Simulation summary

When the 180-degree domain wall lying in (010) in ferroelectric Pca21 Hf0.889Y0.056Nb0.056O2 (no phase flip of the tetragonal pattern, polar layers coincident across the wall, a single random decoration of 216 lattice sites) is calculated with LDA on r2SCAN+rVV10 geometries (remark: not checked against measurements; a lower form on the path isn't counted), the wall energy is 392 mJ/m².